Calculated properties

hydroxyl-terminated wurtzite ZnO(0001) with bridging OH at a surface density of 5.6 nm⁻², surface Zn atom (bonded to 4 O; 1.3 Å below the adsorbate-free surface's top heavy atom; one of 2 alike) beside intact adsorbed N2H4, surface coverage 0.92 nm⁻²
functional: PBEsol ΔSCF on r2SCAN+rVV10 geometries
remark: the slab has an unscreened polarization field; the slab's own field lowers the top's lines by roughly 0.2 eV against the substrate's; its calibration, in a metal, may not carry over; a bond of the surface opens
Zn 2p3/2 BE (vs. E_vac of the adsorbate-free surface, one-point calibration to experiment): 1024.55 eV

MoN in Pnma, Br migration by the interstitial mechanism, at rest Br takes a site of N and pushes that atom out, in the fastest direction, along [010], under 1 bar each of HBr and H2, as if the solution stayed dilute and no compound formed
functional: RPBE + harmonic transition-state theory on rescaled r2SCAN geometries and vibrations
remark: not checked against measurements; the defect's cell may have distorted, which slightly raises its energy; the small cell strains the interstitial, raising its energy; the small cell strains the saddle, raising its energy; the barrier along one axis is at rougher settings; one hop wasn't confirmed by a DFT saddle, so a barrier may be higher; a lower path may have been missed
log₁₀ of the permeability Φ (atoms m⁻¹ s⁻¹) at 100 °C: -159.6
log₁₀ of the permeability Φ (atoms m⁻¹ s⁻¹) at 400 °C: -81.2
log₁₀ of the permeability Φ (atoms m⁻¹ s⁻¹) at 800 °C: -44.8

the reaction CH3OH* → CH3O* + H* on Ru(0001) precovered with 1.3 dmpd per nm², 1.59 nm² cell, dmpd: 2,4-dimethylpentadienyl
functional: r2SCAN+rVV10//rev-vdW-DF2
remark: not checked against measurements
energy change of the surface reaction, each species adsorbed on its own: -0.68 eV

one F atom replacing one O atom in amorphous In-Ga-Zn oxide (In:Ga:Zn atomic ratio 2:1:3)
functional: HSE06 (relaxed in HSE06)
remark: a learned potential made the glass; not checked against measurements; some of the neutral vacancies are shallow in r2SCAN, and may ionise in a larger cell
standard deviation over sites of the Fermi level, counted upwards from the conduction band minimum, at which the ion takes two electrons and parts into a neutral O vacancy and a distant ion (charge +1): 0.31 eV

amorphous In-Zn oxide (In:Zn = 1:3), In atom (bonded to 6 O; to 5 O without the defect; 3.62 Å from the defect) at an O vacancy holding two H (charge +2; as one H on metal and a hydroxyl; the missing O was bonded to 3 In and 1 Zn; nearest metals Zn at 1.7 Å, In at 2.0 Å, In at 2.6 Å, In at 3.0 Å and In at 3.6 Å)
functional: HSE06 on r2SCAN geometries
remark: such values missed their lab check, which had only other elements; a learned potential made the glass
¹¹⁵In quadrupolar coupling constant C_Q: -220 MHz

cleavage of Si2H6* into SiH3SiH2* and H* on the (100) face of Co/Si-terminated CoSi predosed with 2.6 acac per square nanometre, 1.56 nm² cell, acac: acetylacetonate
functional: optB88-vdW//rev-vdW-DF2
remark: the same calculation in rev-vdW-DF2 missed its lab check on clean surfaces' barriers
reverse activation barrier from the separately adsorbed products: 0.52 eV
energy of the activated complex relative to the reactant in the gas phase: -0.35 eV

bare InP(110), C atom (bonded to 3 H and Si; one of 3 alike) of intact adsorbed SiMe3(NMe2), coverage 0.68 per nm²
functional: r2SCAN+rVV10
C–H bond length: 1.09 Å
C–Si bond length: 1.86 Å
vertical distance above the highest heavy atom of the adsorbate-free surface: 3.3 Å

interfacial O-vacancy–NH complex at the amorphous SiO2/β-Ga2O3(-201) interface, 1.0 Å inside β-phase Ga2O3 from interface #1
functional: TASK
remark: one site in one model; shallow levels aren't counted; the passivant doesn't stay bonded at the defect
stable charge with the Fermi level at the VBM of β-Ga2O3: 1 e
most stable charge state q with Fermi level at the conduction-band minimum of β-Ga2O3: 0.00 e

aminated monoclinic HfO2(001) with 3.8 bridging NH2 and 3.8 bridging OH per nm², loss peak (mostly the antisymmetric N-H stretch of NH2 bonded to two Hf) in the infrared difference spectrum (after less before, reacting groups only, field normal to the surface, 20 cm-1 line width) of the step N-H* + SiMe3(NMe2) → N-SiMe3* + HNMe2, cell area 1.1 nm²
functional: r2SCAN+rVV10
remark: not checked against measurements; the product may have lower forms
decrease in IR intensity per cell (single-line equivalent, matched by peak height): 1.3 km/mol

TiSi2 in Cmcm, orthorhombic, vacancy-mediated Ta diffusion, on the Ti site, paired with a V_Ti, axes a < c < b
functional: PBEsol on r2SCAN geometries
remark: not checked against measurements; an upper bound; activation energies built on it missed their lab check
energy barrier for migration parallel to [100]: 5.69 eV
upper estimate of the hopping barrier for two-dimensional migration within the (010) plane: 5.74 eV
E_m (3D), upper bound: 7.63 eV
highest transition-state energy among the impurity hops, referenced to the ground-state impurity–vacancy complex: 4.48 eV

single Zr adatom on θ-TaN(0001) where NH fills every position of the next N
functional: transition-state theory on r2SCAN+rVV10
remark: this method missed its lab check on barriers; it has partly or wholly broken a bond of the surface; the program warned about an electronic state; the slab's magnetism may be an artefact; an idealized termination; the prefactor is assumed, and may be tenfold off
jump rate per path along the easiest diffusion direction at 25 °C: 3.1e-14 s⁻¹
jump rate per path along the easiest diffusion direction at 100 °C: 7.5e-09 s⁻¹
jump rate per path along the easiest diffusion direction at 250 °C: 0.011 s⁻¹
jump rate per path along the easiest diffusion direction at 400 °C: 31 s⁻¹

the reaction SiIOCH(CH2N(CH3)2)(CH3)* → SiOCH(CH2N(CH3)2)(CH3)* + I* on Ni/Si-terminated NiSi(010) (axes b < a < c)
functional: rev-vdW-DF2
remark: not checked against measurements
energy change of the surface reaction, each species adsorbed on its own: -0.19 eV